First-principles data

| Crystal | Space group | System | Functional | Remark | Result | lab value |
|---|---|---|---|---|---|---|
| tetragonal perovskite TiBaO₃ | - | P = 5 GPa | rigid-ion Morse (force field) | doubtful | lowest zone-centre optic mode frequency (negative when imaginary) 200.3 cm^-1 | - |
| TiSiN₂O | #9 | +2.4% equibiaxial strain in (001), other strain components zero | GGA-PBEsol | - | lowest zone-centre optic mode frequency (negative when imaginary) 161.1 cm^-1 | - |
| Hf3W3Zr2C4 | P3m1 | - | SevenNet-l3i5 (machine-learned potential) | - | lowest zone-centre optic mode frequency (negative when imaginary) -81.72 cm^-1 | - |
| TiO₂ | #180 | - | r²SCAN | - | lowest zone-centre optic mode frequency (negative when imaginary) -33.00 cm^-1; one-third of the trace of the high-frequency dielectric tensor 3.391; orientationally averaged refractive index in the long-wavelength limit 1.841; birefringence Δn (n_e − n_o) 0.032 | TiO2 (anatase, I41/amd): refractive index = 2.6 (at 589 nm, natural mineral); TiO2 (rutile, P42/mnm): electronic permittivity = 7.33 (low temperature), size of the birefringence = 0.2869 (at 589 nm, 298 K) |
| AlCuCo | #216 | - | SevenNet-0 (machine-learned potential) | - | lowest zone-centre optic mode frequency (negative when imaginary) 197.2 cm^-1 | - |
| WC-type MoP | - | (0001) in-plane biaxial strain of -2.4% | DFT-LDA | - | lowest zone-centre optic mode frequency (negative when imaginary) 429.5 cm^-1 | - |
| AlNi | #198 | keeping the PtAl lattice | PET-OMAD-S (machine-learned potential) | - | lowest zone-centre optic mode frequency (negative when imaginary) 115.5 cm^-1 | - |
| Fe₂Mn | #164 | (0001) in-plane biaxial strain of -3% | MEAM (force field) | - | lowest zone-centre optic mode frequency (negative when imaginary) 84.77 cm^-1 | - |
| Sc₆BSnSi | #174 | - | PET-OMat-S (machine-learned potential) | - | lowest zone-centre optic mode frequency (negative when imaginary) 81.34 cm^-1 | - |
| SnZrO₄ | #115 | - | GGA-PBE | - | lowest zone-centre optic mode frequency (negative when imaginary) 45.66 cm^-1 | - |
| HgNa₃ | #225 | - | PET-OMat-S (machine-learned potential) | - | lowest zone-centre optic mode frequency (negative when imaginary) 56.49 cm^-1 | - |
| NbScO₄ | #115 | P = 8 GPa | GGA-PBE | - | lowest zone-centre optic mode frequency (negative when imaginary) -137.5 cm^-1 | - |
| Si-II | - | (001) in-plane biaxial strain of +2% | PET-OMAD-S (machine-learned potential) | - | lowest zone-centre optic mode frequency (negative when imaginary) 128.7 cm^-1 | - |
| GaAlP2 | P3m1 | - | GGA-PBE | - | lowest zone-centre optic mode frequency (negative when imaginary) 90.56 cm^-1; one-third of the trace of the high-frequency dielectric tensor 9.291 | - |
| BiLiO₂ | #166 | - | MACE-MPA-0 (machine-learned potential) | - | lowest zone-centre optic mode frequency (negative when imaginary) -162.6 cm^-1 | - |
| ZnSnSeTe | #156 | - | GGA-PBEsol | - | lowest zone-centre optic mode frequency (negative when imaginary) 22.06 cm^-1 | - |
| Cu2InGaO4 | P-3m1 | - | SevenNet-0 (machine-learned potential) | - | lowest zone-centre optic mode frequency (negative when imaginary) 33.60 cm^-1 | - |
| ZnCdSn₂O₄ | #123 | - | SevenNet-l3i5 (machine-learned potential) | - | lowest zone-centre optic mode frequency (negative when imaginary) -311.0 cm^-1 | - |
| Ga₃Ta | #139 | - | PET-OMAD-S (machine-learned potential) | - | lowest zone-centre optic mode frequency (negative when imaginary) 95.46 cm^-1 | - |
| VCaO₂Se | #38 | - | CHGNet 0.3.0 (machine-learned potential) | - | lowest zone-centre optic mode frequency (negative when imaginary) -330.6 cm^-1 | - |
| Nb₃W | #123 | (100) in-plane biaxial strain of +1.6% | PET-OMat-S (machine-learned potential) | - | lowest zone-centre optic mode frequency (negative when imaginary) 126.9 cm^-1 | - |
| NbTiSi₄ | #38 | - | PET-OMat-S (machine-learned potential) | - | lowest zone-centre optic mode frequency (negative when imaginary) 147.7 cm^-1 | - |
| In2SbCl | Pmn21 | -1% uniaxial strain along [010] | GGA-PBEsol | - | lowest zone-centre optic mode frequency (negative when imaginary) 12.52 cm^-1 | - |
| HfO2 | P42/nmc | -2% uniaxial strain along [001] | GGA-PBE | - | lowest zone-centre optic mode frequency (negative when imaginary) 66.96 cm^-1 | - |